Computed values

- GdPtGe (P$\bar{6}$m2, hexagonal): r2SCAN (remark: the magnetic order is undecided) magnetic moment per atom 2.4 μB per atom